α-cristobalite SiO2(101) with 4.9 single silanols per nm², gain peak (mostly the symmetric C-H stretch of CH3 bonded to N) in the infrared difference spectrum (after less before, reacting groups only, field normal to the surface, 20 cm-1 line width) of the step O-HfCl3* + MeNH2 → O-HfCl2(NHMe)* + HCl (earlier: HfCl4 binds at O-H and loses Cl as HCl), 1.6 nm² cell | r2SCAN+rVV10 (remark: such values missed their lab check in r2SCAN+rVV10; the product may have lower forms) | harmonic wavenumber 3003 cm-1